P6₃mc AlN(101̄0) deposited on C2/c BiVO₄(110), coincidence cell 3 by r2SCAN+rVV10 => work per unit area to separate the interface into two free surfaces 1.64 J/m², d_min (film–substrate) 1.81 angstrom, interface dipole barrier 0.632 eV